Compound & Case & Functional & Remark & Adsorption energy of the intact molecule, negative when bound [eV] \\
\hline
clean amorphous Al$_{2}$O$_{3}$ & tetrakis(dimethylamido)hafnium adsorbed on a full inhibitor layer of aniline (bound by aniline → C6H6N* + H*; 2.7 per nm²), surface cell area 1.11 nm² & optB88-vdW//r2SCAN+rVV10 & not checked against measurements; one patch of a glass that a learned potential made & -1.56 \\
Si(100)-(2×1) with one Si–NH$_{2}$ and one Si–H per dimer and all Si–NH$_{2}$ sites along the same edge of the row & tetrakis(ethylmethylamido)hafnium adsorbed, surface cell area 1.18 nm² & ωB97M-V//r2SCAN+rVV10 & not checked against measurements; crowded by its periodic images & -1.12 \\
clean (111) facet of Cu & tris(acetylacetonato)ruthenium adsorbed, surface cell area 1.48 nm² & rev-vdW-DF2//r2SCAN+rVV10 & this method missed its lab check on desorption; a lower, reacted state exists & -0.52 \\
clean (110)-oriented NiAl surface & MoOCl4 adsorbed, surface cell area 0.92 nm² & RPBE//r2SCAN+rVV10 & not checked against measurements & -1.18 \\